Computed values

Cu₂SbNS₈ (space group #5) was studied in rVV10, where its minimum optical phonon frequency ω_min at the Γ point (imaginary modes negative) equals 37.75 cm-1. Within DFT-PBEsol, Mg2AsN3 (space group Cmc21) is found to have a minimum optical phonon frequency ω_min at the Γ point (imaginary modes negative) of 181.3 cm-1, an average electronic part of the relative permittivity of 4.812, a mean phonon thermal conductivity κph at a temperature of 300 K of 37.88 W m-1 K-1, a κl,avg (300 K, no isotope scattering) of 38.97 W m-1 K-1 and a static refractive index n(0) averaged over directions of 2.194.